[r2SCAN] an N dangling bond (backed by two Si and one Ga) with added H near the interface of Si3N4 on the polar faces of GaN, 1.4 Å into the amorphous Si3N4 from interface 1, the Ga face, (0001), of GaN against Si3N4 (remark: one site in one model; a lower structure may be missing; not checked against measurements): binding energy (positive if bound) relative to interstitial H 1.8 Å into the amorphous Si3N4 (Fermi level at mid-gap of GaN) = -0.32 eV, binding energy (positive if bound) relative to interstitial H 1.8 Å into the amorphous Si3N4 (Fermi level at the CBM of GaN) = -0.32 eV